Compound & Space group & Method & States at the Fermi level per eV per atom of its element (V 3d) & States at the Fermi level per eV per atom of its element (Fe 3d) & States at the Fermi level per eV per atom of its element (Ni 3d) \\
\hline
V12Fe3Ni & Pmmm & r²SCAN & 0.62 & 0.62 & 0.45 \\